DFT results

HfNiSi4 [P2/c], on the lattice of TiNiSi4 / PW91 / N(E) within ~0.4 eV of E_F 0.335 states/eV per atom
Sn2Ni2CuAg3 [Pm], biaxially strained by +2% in the (001) plane / r2SCAN meta-GGA / N(E) within ~0.4 eV of E_F 0.414 states/eV per atom / elastic strain energy 5.107 meV/atom / avg. in-plane stress (+ = tension) 2.456 GPa
ordered NbWSe3.5Te0.5 [Cm], biaxially strained by -3% in the (100) plane / GFN1-xTB (tight binding) / N(E) within ~0.4 eV of E_F 0.581 states/eV per atom / elastic strain energy 11.47 meV/atom / avg. in-plane stress (+ = tension) -3.279 GPa
Ru3NiSi8 [Pmmm], on the lattice of Co3NiSi8 / GGA-PBE / N(E) within ~0.4 eV of E_F 0.336 states/eV per atom
V2RuCoSi2 [Pmn21], +3.6% shear strain between [010] and [001] / r2SCAN meta-GGA / N(E) within ~0.4 eV of E_F 0.773 states/eV per atom / elastic strain energy 5.737 meV/atom / σ_shear 4.036 GPa
W3TiSi8 [Immm] / GGA-PBE (remark: doubtful: the average over energy may be far from the value at the Fermi level itself, and can even change the other way) / N(E) within ~0.4 eV of E_F 0.264 states/eV per atom
HfVO4 [P-421m], +2% biaxial strain in the (001) plane, other dimensions held / GGA-PBE / N(E) within ~0.4 eV of E_F 0.378 states/eV per atom / near-E_F spin polarization 98.08 % / largest on-site spin moment 1.024 Bohr magnetons
Mn2AsCl [P4mm], sheared by +1.5% between the [110] and [001] axes / rev-vdW-DF2 / N(E) within ~0.4 eV of E_F 0.371 states/eV per atom / largest on-site spin moment 3.453 Bohr magnetons / elastic strain energy 0.203 meV/atom / σ_shear 0.208 GPa
Sb10Te3 [R-3m], -1.5% biaxial strain in the (0001) plane / GGA-PBE / N(E) within ~0.4 eV of E_F 0.208 states/eV per atom
PdSe2 [Pa-3], +3% biaxial strain in the (010) plane / r²SCAN+rVV10 / N(E) within ~0.4 eV of E_F 0.553 states/eV per atom / elastic strain energy 8.677 meV/atom / avg. in-plane stress (+ = tension) 2.553 GPa
Ti2MoHfO8 [Cmmm] / GGA-PBE / N(E) within ~0.4 eV of E_F 0.302 states/eV per atom / near-E_F spin polarization 63.29 % / largest on-site spin moment 1.247 Bohr magnetons
Nb2CN [Pmm2] / r2SCAN meta-GGA / N(E) within ~0.4 eV of E_F 0.408 states/eV per atom
CrNb4TaN6 [P3m1], +1.6% axial strain in the [11-20] direction / MS2 / N(E) within ~0.4 eV of E_F 0.284 states/eV per atom
HfZrW3Ti3Si8 [Pmm2], +2.4% biaxial strain in the (001) plane, other dimensions held / GGA-PBE / N(E) within ~0.4 eV of E_F 0.568 states/eV per atom / avg. in-plane stress (+ = tension) 8.460 GPa
Ni2Ta3Si [Fd-3m], P = 10 GPa / GGA-PBE (remark: doubtful: the average over energy may be far from the value at the Fermi level itself, and can even change the other way) / N(E) within ~0.4 eV of E_F 0.825 states/eV per atom
PbSi2Ge3 [Cm], lattice fixed to that of SnSi2Ge3 / GGA-PBE / N(E) within ~0.4 eV of E_F 0.087 states/eV per atom / Hill-averaged shear modulus G_H 38.18 GPa / Hill-averaged Young's modulus 95.71 GPa
Nb2TaTi3C6 [P2/m], sheared by +1.5% between the [100] and [001] axes / GGA-PBE / N(E) within ~0.4 eV of E_F 0.303 states/eV per atom
NiCo2RuSi8 [P2/m] / DFT-LDA / N(E) within ~0.4 eV of E_F 0.344 states/eV per atom
NiFeO2 [C2/m], -2.25% uniaxial deformation along [010], cell otherwise fixed / GGA-PBEsol (remark: doubtful) / N(E) within ~0.4 eV of E_F 0.704 states/eV per atom
AlCo3YSi [P6_3/mmc] / GGA-PBE (remark: doubtful) / N(E) within ~0.4 eV of E_F 0.816 states/eV per atom
CoAgCaAs2 [I-4m2] / AM05 / N(E) within ~0.4 eV of E_F 0.735 states/eV per atom / largest on-site spin moment 1.111 Bohr magnetons
Sn6CuAg5 [P-3m1], biaxially strained by -1% in the (0001) plane / vdW-DF-cx / N(E) within ~0.4 eV of E_F 0.356 states/eV per atom / avg. in-plane stress (+ = tension) -1.261 GPa
NiRu3Li4O8 [R-3m] / GGA-PBEsol / N(E) within ~0.4 eV of E_F 0.463 states/eV per atom / near-E_F spin polarization -48.51 % / largest on-site spin moment 1.545 Bohr magnetons
Zr2CN [P4/mmm], P4/mmm ordering, 67% unlike pairs / GGA-PBE / N(E) within ~0.4 eV of E_F 0.252 states/eV per atom / energy relative to the ordered P4mm structure -12.48 meV/atom
MoNbTaSi6 [P2] / LAK / N(E) within ~0.4 eV of E_F 0.289 states/eV per atom
Sn2InAg9 [P2] / GGA-PBE / N(E) within ~0.4 eV of E_F 0.285 states/eV per atom
AlBP2 [P-62m] / DFT-LDA (remark: doubtful) / N(E) within ~0.4 eV of E_F 0.091 states/eV per atom
Ti3C2Al [P63/mmc] / GGA-PBEsol / N(E) within ~0.4 eV of E_F 0.321 states/eV per atom
TaHfVC3 [P-3m1], -0.8% axial strain in the [0001] direction / rVV10 / N(E) within ~0.4 eV of E_F 0.340 states/eV per atom
PtCoMn [I4mm] / GGA-PBEsol / N(E) within ~0.4 eV of E_F 1.196 states/eV per atom / largest on-site spin moment 2.861 Bohr magnetons
21R-SiC [R3m] / GGA-PBEsol / N(E) within ~0.4 eV of E_F 0.185 states/eV per atom
Sn [Imma] / PBE+SOC / N(E) within ~0.4 eV of E_F 0.510 states/eV per atom